crystal  symmetry  case  theory  remark  overall reaction energy per atom removed [eV]
AlF₃ (bulk)  R-3c  etch reaction AlF3(s) + 3 NH3(g) → Al(NH2)3(g) + 3 HF(g)  HSE06-D3(BJ)//r2SCAN+rVV10  only r2SCAN+rVV10 has a lab check's verdict  6.00